reaction Al(N(CH3)2)2(EtCp)* → Al(N(CH3)2)2* + (EtCp)* on Al-terminated RuAl(100) | rev-vdW-DF2 (remark: this method missed its lab check) | activation barrier relative to the adsorbed reactant 0.52 eV | transition-state energy referenced to the vapour-phase reactant -2.76 eV
breaking of the Hf-O bond in a cluster model of HfO2, Hf(OH)3-OHf(OH)3, on reaction with OH⁻ in the aqueous phase, extra explicit H2O: 4, etchant: 1 mol/L, reaction type: hydrolysis | r2SCAN-D4/SMD//B3LYP-D4 (remark: this method missed its lab check; the metal has fewer neighbors than in many solids, so may react far more easily than its film; the metal may hold too few waters; ωB97M-V's barriers on metals are below measured ones; forms with a further bridge, which can be much lower, were left out) | ΔG‡ at 25 °C (maximum rise in G from the reactants or any prior minimum) 45.3 kJ/mol | log10 of the Eyring rate constant per bond (s⁻¹) at 25 °C and 1 M etchant 4.9
titanium–zinc neutral-atom pair in isolation, lowest electronic state found, positive when Zn carries the partial positive charge | scalar-relativistic r2SCAN | dipole at 1.1 Å internuclear separation -5.42 D | dipole at 1.2 Å internuclear separation -5.25 D | dipole at 1.3 Å internuclear separation -5.03 D | dipole at 1.4 Å internuclear separation -1.60 D | dipole at 1.5 Å internuclear separation -1.64 D | dipole at 1.6 Å internuclear separation -1.54 D
the gas-phase reaction ZnH(OH) → Zn + H2O | CCSD(T)//PBE0-D3(BJ) (remark: not checked against measurements) | Δ‡H at 298 K (one step) 269.4 kJ/mol
amorphous phase of In-Ga-Zn-O with 1:1:2 cation stoichiometry, O atom (neighbours Ga at 1.89 Å (which has 4 O), Zn at 1.97 Å (4 O), Zn at 2.01 Å (4 O), Zn at 2.04 Å (4 O); 2.21 Å from the defect) at an O vacancy (charge +2; the missing O was bonded to 2 Ga and 1 Zn; nearest metals Ga at 1.7 Å, Zn at 1.9 Å, Ga at 1.9 Å, Zn at 3.3 Å and In at 3.3 Å) | LAK ΔSCF on r2SCAN geometries (remark: not checked against measurements; a learned potential made the glass; the structure isn't a minimum in HSE06; includes a lasting rearrangement of the glass; without the cell's charged background, about 0.2 eV higher per unit of positive charge) | ΔEB(O 1s) with respect to the pristine-film O average 0.96 eV
diamond-cubic Ge [Fd-3m], native Ge interstitial, at the measured lattice, charge +1, spin 1/2, about Cs symmetry, nucleus: Ge with 4 Ge at 2.41 to 2.45 Å, 2.41 Å from the atom with the most spin | HSE06 (remark: this charge is never the stable one) | net spin within the atom's Voronoi cell 0.053 electrons | Ns↑ − Ns↓ in the atom's PAW sphere 0.005 electrons | Np↑ − Np↓ in the atom's PAW sphere 0.023 electrons | integrated d spin density inside the atomic PAW sphere 0.003 electrons
gaseous Pd(hfac)⁻, singlet, anion of: (hexafluoroacetylacetonato)palladium | PBE0-D3(BJ)//ωB97X-D3(BJ) | ΔE_elec(triplet − singlet) 0.37 eV
tetragonal Mo5Si3 [I4/mcm] | TASK (remark: not checked against measurements) | product of bulk resistivity and electron mean free path for current along a, with constant mean free path 15.2 ×10⁻¹⁶ Ω m² | ρλ along the c axis at constant λ 18.0 ×10⁻¹⁶ Ω m² | directionally averaged resistivity–mean free path product, constant-λ approximation 16.1 ×10⁻¹⁶ Ω m²
gas-phase ion-pair formation e⁻ + Ir(iPr-amd) → Ir⁻ + iPr-amd⁺ (rearranged) + e⁻, iPr-amd: N,N'-diisopropylacetamidinato | B2GP-PLYP-D3(BJ)//ωB97X-D3(BJ) (remark: not checked against measurements) | 0 K thermochemical limit for the reaction 7.38 eV
monoclinic indium gallium zinc oxide InGaZnO4 [P2/m], Au dopant on a Ga site, Ga and Zn ordered in rows, charge 0, atom: O with 1 Ga at 2.03 Å, 2 Zn at 2.03 to 2.04 Å and 1 Au at 2.04 Å, 2.0 Å from the defect | HSE06 ΔSCF on r2SCAN geometries (remark: such values missed their lab check) | O 1s core-level shift relative to the same site in the perfect crystal 0.61 eV | O 1s core-level shift with respect to the site-averaged pristine bulk value 0.67 eV
monoclinic HfO2, Au interstitial, net charge +3 e | r²SCAN (remark: such values missed their lab check, which had only other elements; the frozen core may make Hf's shifts 10 to 20% too large) | ΔEB(Hf 4f) relative to the perfect crystal (initial state, mean of 2 atoms 2.6 Å from the defect centre) 0.82 eV | ΔEB(Hf 4f) relative to the perfect crystal (initial state, mean of 2 atoms 3.0 Å from the defect centre) 0.91 eV | ΔEB(Hf 4f) relative to the perfect crystal (initial state, mean of 2 atoms 3.3 Å from the defect centre) 0.65 eV
loss of one O atom from adsorbed MoOCl4 to the Mo(110) surface, leaving MoCl4* and O*, at a CH3 precoverage of 7.1 per nm², 1.12 nm² surface supercell | harmonic transition-state theory on optB88-vdW//rev-vdW-DF2 (remark: the same calculation in rev-vdW-DF2 missed its lab check on clean surfaces' barriers; the layer rearranges into a higher form than its reference, and a lower one may exist; the barrier may be too high, as the path starts above the reactants' lowest state; may be too fast, as any rise to the separated fragments isn't counted) | log₁₀ of the forward rate constant kf (s⁻¹) at 200 °C 3.7 | log₁₀ of the forward rate constant kf (s⁻¹) at 300 °C 5.3 | log₁₀ of the forward rate constant kf (s⁻¹) at 400 °C 6.4
gaseous Ga(SH)3 | PBE0-D3(BJ) | d(Ga-S), centre to ligand 2.186 Å | intrinsic atomic orbital partial charge on the central gallium 0.55 e | QTAIM charge on the central Ga 1.28 e
Si(100)-(2×1):Br with one Br on each dimer atom, etch step (*Si)2SiBr2 + HBr(g) → (*Si)SiBr3 + *SiH (HBr breaking the Si-Si back bond; once the site has reacted with 1 Br2), surface unit cell of 1.18 nm² | HSE06-D3(BJ)//r2SCAN+rVV10 (remark: not checked against measurements; includes the strain of a crowded layer; one ligand starts as a bridge to another atom; other bonds change too) | reaction energy with the separated reactants as the zero of energy -1.41 eV
gaseous Fe(CO)3(SMe2), name: tricarbonyl(dimethyl sulfide)iron | binary-encounter-Bethe (BEB) theory on Hartree-Fock orbitals with an ωB97M-V threshold (remark: not checked against measurements; Hartree-Fock's electronic state may differ from DFT's; a ground state's spin is unsure) | peak total electron-impact ionisation cross-section 19.0 Å² | position of the maximum in the electron ionisation cross-section 90 eV
the gas-phase dissociation GeMeBr⁻ → GeBr + CH3⁻ | ωB97M-V//ωB97X-D3(BJ) (remark: not checked against measurements) | reaction energy for dissociation at 0 K 3.72 eV